Task: estimate the DFT (r2SCAN) result for the (111) face of RuSi26C27 (space group F-43m) (remark: may be polar).
Answer: surface formation energy 3.6 J/m^2

Task: estimate the r2SCAN+rVV10 result for the (102) surface of ZnInAlSe4 (space group I-4).
Answer: surface formation energy 0.7 J/m^2

Task: estimate the r2SCAN+rVV10 result for the (0001) face of Y4InN3 (space group P63/mmc).
Answer: surface formation energy 1.7 J/m^2

Task: estimate the r2SCAN+rVV10 result for the (10-10) surface of Na3MoCl6 (space group P-31c).
Answer: surface formation energy 0.3 J/m^2

Q: What does DFT (r2SCAN) give for the (100) face of Nb3Ga2 (space group P4/mbm)?
A: The surface formation energy is 2.4 J/m^2.

Task: estimate the DFT (r2SCAN) result for the (210) surface of V2RuGe (space group F-43m).
Answer: surface formation energy 2.2 J/m^2

Task: estimate the DFT (r2SCAN) result for the (103) face of lanthanum copper oxytelluride (space group P4/nmm).
Answer: surface formation energy 0.7 J/m^2

Task: estimate the DFT (r2SCAN) result for the (11-3) face of CuMg2IrO6 (space group P21/c).
Answer: surface formation energy 1.2 J/m^2